DFT results

F migration toward the interior of TiSi at its Si/Ti-terminated (210) facet (axes b < c < a, the most weakly bound atom of an adsorbed layer of 5.1 F atoms/nm² (5 per cell), with the others left on the surface, from its most stable site up to 2.15 Å deep to that 2.15 to 4.3 Å deep) was studied in RPBE + harmonic transition-state theory on rescaled rev-vdW-DF2 geometries and vibrations (remark: not checked against measurements), where its log10 of the rate constant in s⁻¹ (200 °C) equals -1.8, its log10 of the rate constant in s⁻¹ (300 °C) equals 0.8 and its log10 of the rate constant in s⁻¹ (400 °C) equals 2.6. Within BEEF-vdW + harmonic transition-state theory on rescaled rev-vdW-DF2 geometries and vibrations, outward diffusion of H at the Al-terminated θ-CuAl2(001) surface (1.4 H atoms/nm², from its most stable site up to 2.15 Å deep to that on the surface, no tunneling) (remark: not checked against measurements) is found to have a log10 of the rate constant in s⁻¹ (200 °C) of 9.6, a log10 of the rate constant in s⁻¹ (300 °C) of 10.3 and a log10 of the rate constant in s⁻¹ (400 °C) of 10.7.